Computed values

trigonal CoPdSb2 in P-3m1, No. 164, (01-12) slab / r2SCAN+rVV10 / surface energy γ 1.22 J m-2
Ta3Ni7 in C2/m / r2SCAN+rVV10 / crystal density 12.76 g/cm³ / E_compound − E_competing phases 26 meV per atom / E_coh per atom 6.25 eV/atom / DOS at the Fermi level 0.41 per eV per atom
cubic Mn7Fe in Im-3m, No. 229, (411) slab / r2SCAN meta-GGA / surface energy γ 1.89 J m-2
tetragonal AgCuAl2Te4 in I-4, No. 82 / PBEsol, with the gap widened to HSE06's / ion-clamped dielectric constant (Eg increased to the HSE06 value) 7.8 / static dielectric constant ε0 with a scissor correction to the HSE06 gap 9.5
orthorhombic bismuth indate in Pna21, No. 33, (001) slab / r2SCAN meta-GGA (remark: may be polar) / surface energy γ 0.90 J m-2
trigonal Ba3ZnTiWO9 in P3m1, No. 156 / r2SCANh / volume per atom 13.3 Å^3/atom
Ba6Cd2Zn in Fmmm / r2SCAN meta-GGA / net magnetic moment μ 0.00 μB/atom
monoclinic strontium gallate in P21/m, No. 11, (010) slab / r2SCAN meta-GGA / surface energy γ 0.77 J m-2
Sr4Ta25O40 in P2/m / r2SCAN meta-GGA / net magnetic moment μ 0.00 μB/atom
VAl2 in I41/amd / r2SCAN meta-GGA / enthalpy of formation -0.25 eV/atom
WC-type tungsten mononitride / r2SCAN, from the optical spectrum / Drude plasma frequency 8.49 eV
orthorhombic ScInS3 in Cmc21, No. 36 / HSE06+D3 / enthalpy of formation -1.39 eV/atom